We ran DFT-PBEsol on CoInRu4 (space group Pm) and found that its mean distance from the Ru site to its 12 nearest neighbours is 2.693 Å.
When Cr3Ru7 (space group C2/m) is calculated with DFT-r2SCAN, the mean distance from the Ru site to its 12 nearest neighbours is 2.642 Å.